formula  case  method  result
ferroelectric orthorhombic HfO2  point defect C_O, 4a site, nearest neighbours 4 Hf + 3 O, d_avg = 2.33 Å  DD-RSH-CAM  transition level above valence band (+4/+3) 3.61 eV; transition level below conduction band (+4/+3) 3.50 eV; transition level above valence band (-1/-2) 3.81 eV; transition level below conduction band (-1/-2) 3.30 eV
the transition state of the gas-phase protolysis Pt(CH2CHCH2)2 + CH3OH → Pt(CH2CHCH2)(CH3O) + CH3CHCH2  singlet path  ωB97X-D3(BJ)  magnitude of the imaginary frequency 1258 cm-1; total Hirshfeld charge on the first reactant's atoms 0.09 e